Simulation summary

Q: What does PET-MAD-S 1.6 (machine-learned potential) give for MoAg₄ intermetallic in I4/mmm, no. 139?
A: The atomic volume is 16.8 Å³/atom.

Q: What does vdW-DF2 give for the magnesium cobalt germanide MgCoGe in P4/nmm, no. 129?
A: The atomic volume is 16.6 Å³/atom.